Computed values

Task: estimate the DD-PBE0 on HSE06 geometries result for a substitutional magnesium atom (MgSi) in silicon (charge -1, spin 1/2, about C3v symmetry, nucleus: Si with 4 Si at 2.32 to 2.36 Å, 2.32 Å from the atom with the most spin, mean of 3 alike).
Answer: Voronoi spin population of the atom 0.022 electrons